First-principles data

compound  symmetry  case  theory  lowest ω_opt(Γ) (< 0 if imaginary) [cm-1]
Pb5Se4Te  R-3m  at 2 GPa  PBEsol  35.73